| Compound | Symmetry | Method | V/N [Å3/atom] |
|---|---|---|---|
| TbAu2Si2 | I4/mmm | PET-OMat-S (machine-learned potential) | 18.7 |
| cubic Sr4AgAu3Bi4 | P-43m, cubic | GGA-PBEsol | 29.3 |
| tetragonal CuGa2PSe2 | I-4m2, tetragonal | HSE06 hybrid DFT | 21.5 |
| BaI4 | P-1 | SevenNet-l3i5 (machine-learned potential) | 52.1 |
| rhombohedral Nb6Cr7 | R-3m, rhombohedral | r2SCAN meta-GGA | 14.7 |
| Au4GaSnSb2 | I4/mmm | r2SCAN meta-GGA | 22.3 |
| orthorhombic LaFCl2 | Cmcm, orthorhombic | HSE06+D3 | 24.5 |
| Pd8Zn3 | C2/m | r2SCAN meta-GGA | 14.6 |